Computed values

- hydroxylated α-Al2O3(0001) surface with 15.3 nm⁻² of bridging OH, reaction O-ZnEt* + H2O → O-Zn(OH)* + C2H6 (co-reactant's ligand exchange; following O-H* + ZnEt2 → O-ZnEt* + C2H6; the grafted Zn is bonded to one O and two OH of the surface), 1.37 nm² cell: r2SCAN+rVV10 (remark: the reference surface relaxed to a lower form) length of the newly formed Zn–O bond in the product 1.79 Å
- hexagonal wurtzite ZnO(0001) surface hydroxylated with 5.6 bridge-bonded OH per nm², reaction O-ZnMe* + H2O → O-Zn(OH)* + CH4 (co-reactant's ligand exchange; following O-H* + ZnMe2 → O-ZnMe* + CH4; the grafted Zn is bonded to one O and one OH of the surface), 1.08 nm² cell: r2SCAN+rVV10 (remark: the polar slab has an unscreened field) Zn-O bond length of the newly formed bond in the product 1.94 Å, H-O bond length of the newly formed bond in the product 0.97 Å